| Formula | Symmetry | Theory | Remark | Bulk modulus [GPa] |
|---|---|---|---|---|
| In4Ag2Y | P4/mmm | PET-MAD-S 1.6 (machine-learned potential) | - | 60 |
| Cu2LaCaAs2 | P-3m1 | SevenNet-0 (machine-learned potential) | - | 71 |
| BaRbSbCl6 | P312 | PET-OMAD-S+D3(BJ) (machine-learned potential) | doubtful: it relaxed to a cell whose proportions differ from the given one's by over 8% | 16 |
| V3Cu | Pm-3n | LDA | doubtful | 211 |
| Sn3Ge3Si2 | P3m1 | LDA | - | 64 |
| YSnN2 | R-3m | HSE06 | - | 144 |
| Zn2Cd3SeTe4 | I-4m2 | PBEsol | - | 47 |
| Ga3PAsBi | Imm2 | PET-OMAD-S (machine-learned potential) | - | 57 |
| Rh2As2SeS | P21 | PBEsol | - | 158 |
| InZnAgTi | P4mm | PET-OMAD-S (machine-learned potential) | - | 101 |
| Sn3InAg2 | Fmm2 | PET-OMat-S (machine-learned potential) | - | 55 |
| NbYO4 | I41/amd | PBEsol | - | 135 |
| Sr3Se2Te | P-3m1 | r²SCAN | - | 41 |
| Sn3CuBa | I4mm | PBEsol | - | 56 |
| Cd2Na2RbKTe4 | C222 | PET-OMAD-S (machine-learned potential) | - | 17 |
| SnCdPAs | R3m | PBEsol | - | 56 |
| Al3TaTi2 | Cmmm | PBEsol | - | 135 |
| InBPSb | R3m | PBEsol | - | 55 |
| Ga3Sr2Ba | P-1 | PBEsol | - | 23 |
| YMg2Sr | P4/mmm | MACE-MPA-0 (machine-learned potential) | - | 29 |
| Ti2HfC3 | P3m1 | PBEsol | - | 199 |
| Ba2GeSiN4 | I-4 | MACE-MPA-0+D3(BJ) (machine-learned potential) | - | 114 |
| Pt2SnMoSe8 | P2/m | rVV10 | - | 46 |
| WGaCN | P3m1 | PET-OMat-S (machine-learned potential) | - | 183 |
| Au2PtCa | P4/mmm | PBEsol | - | 129 |
| ordered NbAs0.5P0.5 | R3m | MACE-MPA-0 (machine-learned potential) | - | 164 |
| arsenopyrite-type RuSbS | - | r²SCAN | - | 143 |
| ordered In0.8Al0.2As | Imm2 | SevenNet-l3i5 (machine-learned potential) | - | 54 |
| LaZnPb | P63mc | PBEsol | - | 57 |
| Zn3CdS3Se | Pmm2 | SevenNet-l3i5+D3(BJ) (machine-learned potential) | - | 69 |
| HfZrSi | P4/nmm | PBEsol | - | 132 |
| AlScY2N4 | R3m | PET-OMAD-S (machine-learned potential) | - | 186 |